DFT results

[DFT (r2SCAN)] HgAs2 [#33] (remark: doubtful): mh* (harmonic average over directions) = 0.408 m_e
[DFT (r2SCAN)] LaGe2TaO8 [#119]: heat of formation = -2.48 eV/atom
[DFT (r2SCAN)] RbKCdO2 [#107]: crystallographic density Dx = 3.886 g/cm3, average nearest-neighbor distance = 2.282 Å, a = 3.999 Å, c-axis length = 14.37 Å, average distance from the Cd site to its 2 nearest neighbors = 1.973 Å
[PET-OMat-S (machine-learned potential)] CdHg4Se3Te2 [#44], ε_biax = +1.6% in the (001) plane, all other strains zero: softest optical mode frequency at q = 0 (negative if unstable) = 22.13 1/cm
[PBEsol+SOC] MnCo2Sn [Fm-3m]: calculated Eg = 0.00 eV
[optB88-vdW] LaCuSb [#194]: mean atomic volume = 24.9 Å³ per atom
[DFT (PBEsol)] TlIn2H3F6 [C2/m]: electron effective mass = 0.58 m_e
[DFT (r2SCAN)] PdCuZn2 [#225], in the unit cell of PdCuAl2: electronic density of states near the Fermi level (within about 0.2 eV) = 0.296 states/eV per atom, average vF = 11.74 10⁵ m/s, Drude ħω_p (rms average over x, y and z) = 9.075 eV, product of resistivity and electron mean free path, averaged over directions = 7.210 10⁻¹⁶ Ω m²
[DFT (PBEsol)] Zr2TiN [#71]: softest optical mode frequency at q = 0 (negative if unstable) = 170.0 1/cm, λe-ph = 0.385, electronic MFP λe (T = 300 K) = 4.602 nm
[DFT (PBEsol)] CdO [#156]: softest optical mode frequency at q = 0 (negative if unstable) = 30.53 1/cm
[DFT (r2SCAN)] Ga6P2As3Sb [#115], +2% (001) biaxial strain: total energy per atom referenced to zero strain = 6.800 meV atom⁻¹, half-trace of the in-plane stress tensor (compression negative) = 2.329 GPa
[DFT (PBEsol)] In2SeBr6 [#87]: Hill shear modulus = 4.93 GPa, modulus of elasticity (Hill average) = 13.64 GPa, C11 = 33.69 GPa, C12 = 9.01 GPa, C13 = 15.38 GPa, C33 = 28.04 GPa
[evGW0@r2SCAN] Cd3ZnTe4 [#156]: calculated Eg = 1.80 eV
[DFT (PBEsol)] Zr3Nb2WN6 [P3m1]: electronic density of states near the Fermi level (within about 0.4 eV) = 0.353 states/eV per atom, Hill shear modulus = 154.2 GPa, modulus of elasticity (Hill average) = 395.6 GPa, C11 = 531.3 GPa, C12 = 182.6 GPa, C13 = 187.5 GPa
[MN12-SX] SrAgAsO4 [Cmcm], on the lattice of CaAgAsO4: calculated direct gap Eg,dir = 4.051 eV
[PBEsol+D3(BJ)] In2Ga3P4Sb [#8] (remark: doubtful: it includes the strain energy of another functional's geometry): mixing energy relative to In5P4Sb and Ga5P4Sb in the Cm structure = 8.564 meV atom⁻¹
[WC] Zr2Ti2AsSb [I4mm]: heat of formation = -0.84 eV/atom
[PET-OMAD-S (machine-learned potential)] VTa4MoC6 [#164]: softest optical mode frequency at q = 0 (negative if unstable) = 69.86 1/cm
[hybrid DFT (HSE06)] CdGa2Te2Se2 [#5]: average distance from the Ga site to its 4 nearest neighbors = 2.533 Å
[DFT (LDA)] InCuSb [#216]: calculated Eg = 0.00 eV
[PET-OMat-S (machine-learned potential)] LiCd2Ti6C3 [Cm]: heat of formation = -0.54 eV/atom
[DFT (r2SCAN)] Mo2RuNi [#139]: mean atomic volume = 13.7 Å³ per atom
[hybrid DFT (HSE06)] SnGeSi [#164], ε_biax = +4.5% in the (0001) plane, all other strains zero: calculated Eg = 0.00 eV
[hybrid DFT (HSE06)] CsRbInBr5 [#47]: highest zone-center phonon frequency of the computed cell = 194.9 1/cm
[rVV10] Nb4TeS7 [#156]: mean atomic volume = 21.1 Å³ per atom
[optB88-vdW] Ti4V2C3 [#157]: electronic density of states near the Fermi level (within about 0.2 eV) = 1.062 states/eV per atom
[hybrid DFT (HSE06)] NaLiTiTeO6 [#146]: calculated Eg = 4.53 eV
[Stillinger-Weber (force field)] Hg2SeTe [#156], uniaxial [1-100] strain of +2.25%: mean atomic volume = 31.1 Å³ per atom
[hybrid DFT (HSE06)] Na2CdCl2Br2 [#139]: softest optical mode frequency at q = 0 (negative if unstable) = -83.65 1/cm
[DFT (r2SCAN)] In [I4/mmm]: crystallographic density Dx = 7.257 g/cm3 [experiment: density 7.286 g/cm³ (tetragonal)]
[rSCAN] Cd2HgSTe2 [I-4m2]: heat of formation = -0.48 eV/atom
[hybrid DFT (HSE06)] La2Ir2Ag [Immm]: electronic density of states near the Fermi level (within about 0.2 eV) = 0.466 states/eV per atom